Calculated properties

When an In atom (bonded to 5 O; 2.73 Å from the defect) at interstitial H (charge +1; as a hydroxyl; nearest metals In at 2.5 Å, In at 2.6 Å, In at 2.7 Å, In at 2.7 Å and In at 2.7 Å) in non-crystalline In₂O₃ is calculated with LAK on r2SCAN geometries (remark: such values missed their lab check, which had only other elements; a learned potential made the glass), the ¹¹⁵In C_Q is 174 MHz.